DFT results

We ran DD-r²SCANH on rhombohedral PS3Sn in R-3 (-3% strain applied along the [11-20] axis) (remark: doubtful: the cells may differ in a second way, such as a distortion that only some of them made, so their differences needn't come from the stated change) and found that its computed E_gap is 2.15 eV. When monoclinic GeHgNa2SSe3 in Cm is calculated with r2SCAN, the computed E_gap is 0.83 eV. We ran HSE06 on chalcopyrite AgGaS2 in I-42d and found that its computed E_gap is 2.27 eV. Measurements on AgGaS2 (I-42d) find a band gap of 2.7 eV. We ran LDA on Ag3Si in Pmm2 and found that its computed E_gap is 0.00 eV. When tetragonal ordered Ta0.5Nb0.5Mo3 in P4/mmm (under biaxial strain of +2% in the (100) plane) is calculated with HSE06, the computed E_gap is 0.00 eV. When Zn2SSe in Pmc21 is calculated with B1WC, the computed E_gap is 2.74 eV. We ran r2SCAN on tetragonal ordered Zr0.5Ti0.5PtSi in P-4m2 (under biaxial strain of -1.5% in the (001) plane) and found that its computed E_gap is 1.17 eV. We ran r²SCAN+D3(BJ) on trigonal ordered PtS0.6SeTe0.4 in P3m1 and found that its computed E_gap is 0.00 eV. We ran HSE06 on CaAl2As2 in R-3m and found that its computed E_gap is 0.78 eV. When monoclinic Hg2MgS3 in Cc (+3.6% uniaxial deformation along [010], cell otherwise fixed) is calculated with LDA, the computed E_gap is 0.39 eV. When orthorhombic ordered Ga0.6Al0.4As0.2Sb0.8 in Imm2 is calculated with r²SCAN-L, the computed E_gap is 0.55 eV. We ran HSE06 on LaNi3Rh2 in Cmmm and found that its computed E_gap is 0.00 eV.